Computed values

* ordered Sb2S1.5Te1.5 (Cm, no. 8), ultrathin sheet, layer count 1: PBE+D3(BJ) energy of cleavage 0.41 J/m^2
* MoSSe (P63mc, no. 186), ultrathin sheet, N = 2 layers: MACE-MPA-0+D3(BJ) (machine-learned potential) energy of cleavage 0.56 J/m^2
* WSSe (P-3m1, no. 164), ultrathin sheet, N = 3 layers: DFT (LDA) (remark: doubtful: it includes the strain energy of another functional's geometry) energy of cleavage 0.32 J/m^2
* molybdenum rhenium sulfide (MoReS4) (C2/m, no. 12), ultrathin sheet, layer count 1: PBE+D3(BJ) energy of cleavage 0.59 J/m^2
* GeSb2S2Te2 (R3m, no. 160), ultrathin sheet, N = 2 layers: DFT (LDA) energy of cleavage 0.72 J/m^2
* BN (P-6m2, no. 187), ultrathin sheet, N = 4 layers: rev-vdW-DF2 energy of cleavage 0.39 J/m^2
* SrPbBr2I2 (C2/m, no. 12), ultrathin sheet, layer count 1: PET-OMAD-S+D3(BJ) (machine-learned potential) energy of cleavage 0.27 J/m^2
* copper selenide (CuSe) (Pmmn, no. 59), ultrathin sheet, N = 2 layers: PBE+D3(BJ) energy of cleavage 0.63 J/m^2
* tin oxide (SnO) (Pmn21, no. 31), ultrathin sheet, N = 2 layers: rVV10 energy of cleavage 0.42 J/m^2
* SiSSe (P3m1, no. 156), ultrathin sheet, N = 3 layers: MACE-MPA-0+D3(BJ) (machine-learned potential) energy of cleavage 0.38 J/m^2
* GeAsSe (Pnna, no. 52), ultrathin sheet, layer count 1: r²SCAN+D3(BJ) energy of cleavage 0.30 J/m^2
* Sb2Se2Te (R3m), sheet, 3 layers: r²SCAN+D3(BJ) energy of cleavage 0.38 J/m^2
* MoSTe (R3m, no. 160), ultrathin sheet, N = 2 layers: DFT (LDA) energy of cleavage 0.39 J/m^2
* In3GaSe3S (Pm), sheet, 2 layers: PET-OMat-S+D3(BJ) (machine-learned potential) energy of cleavage 0.31 J/m^2
* HfSSe (C2/m, no. 12), ultrathin sheet, N = 2 layers: PBE+D3(BJ) energy of cleavage 0.42 J/m^2
* ZrSnS4 (P2/m), sheet, 2 layers: optB88-vdW energy of cleavage 0.42 J/m^2